Calculated properties

At the r²SCAN+rVV10 level, the reaction Ni* + Cl* + Hacac(g) → Ni(acac)* + HCl(g) at a top Ni atom (originally bonded to 5 Cl) on (10-14) surface of NiCl2 (A = 1.44 nm² per surface cell) (remark: not checked against measurements) shows a reaction energy of the ligand's uptake of 0.16 eV.